Cr on Al's site in alpha-Al2O3 (space group R-3c) (charge -1, spin 2, about C1 symmetry, nucleus: O with 3 Al at 1.79 to 1.91 Å and 1 Cr at 2.04 Å, 2.04 Å from the atom with the most spin) was studied in HSE06, where its p contribution to the site's PAW-sphere spin magnetisation equals 0.024 electrons. Within B3LYP-D4/C-PCM, the first transition state in the aqueous cleavage of the Si-N bond of Si(OH)3-N(SiH3)2 (a cluster model of silicon nitride) by water (helped by acetic acid) (3 further explicit waters, etchant at 1 mol/L, associative path; at this point: Si-O forms) is found to have an internuclear distance of the scissile Si–N bond to the leaving group of 1.885 Å, a magnitude of the unstable-mode frequency of 122 cm^-1, a forming Si–O bond distance of 2.344 Å and an angle of the bond being formed to the leaving-group bond of 175 degrees. Fluorine on the oxygen site in MgO (net charge +1 e) was studied in PBEsol (partly with r2SCAN force constants) + T-matrix (remark: not checked against measurements; the defect's scattering is probably a little low; a charged defect's resonance can depend on the cell's size), where its lowest resonant phonon-scattering frequency, sharp or broad, from the scattering phase shifts equals 7.5 THz. Within r2SCAN+rVV10 on rescaled r2SCAN geometries, migration of the phosphorus interstitial in IrSi (space group Pnma) (host Si pushed off its site and replaced by P in the relaxed initial state) (remark: not checked against measurements; the lowest interstitial has a host atom off its site, which may take a high barrier to reach; in the undisturbed crystal it would dissolve less, bind to vacancies more strongly and perhaps move faster; one hop wasn't confirmed by a DFT saddle, so a barrier may be higher) is found to have a classical (001) in-plane migration barrier (no ZPE) of 1.68 eV and an Em in the (001) plane (incl. r2SCAN ZPE) of 1.67 eV.